Calculated properties

Calculations on Cu2ZnGeTe2S2 [Fmm2, no. 42] with r²SCAN yield an elastic stiffness constant C44 of 37.5 GPa, an elastic stiffness constant C55 of 38.3 GPa and an elastic stiffness constant C66 of 17.8 GPa.
With r²SCAN, we obtain for Ca4LaS5 [I4/mmm, no. 139] an elastic stiffness constant C11 of 121 GPa, an elastic stiffness constant C12 of 54.9 GPa, an elastic stiffness constant C13 of 24.0 GPa, an elastic stiffness constant C33 of 145 GPa, an elastic stiffness constant C44 of 33.8 GPa and an elastic stiffness constant C66 of 64.6 GPa.
Calculations on Cu4MnS4 [I-42m, no. 121] with r²SCAN yield an elastic stiffness constant C11 of 119 GPa, an elastic stiffness constant C12 of 61.3 GPa, an elastic stiffness constant C13 of 65.3 GPa, an elastic stiffness constant C33 of 114 GPa, an elastic stiffness constant C44 of 36.3 GPa and an elastic stiffness constant C66 of 43.2 GPa.
With r²SCAN, we obtain for Ho2OsGe2 [C2/m, no. 12] an elastic stiffness constant C44 of 59.0 GPa, an elastic stiffness constant C55 of 56.6 GPa, an elastic stiffness constant C66 of 75.7 GPa, an elastic stiffness constant C15 of -9.6 GPa, an elastic stiffness constant C25 of 0.3 GPa and an elastic stiffness constant C35 of 16.0 GPa.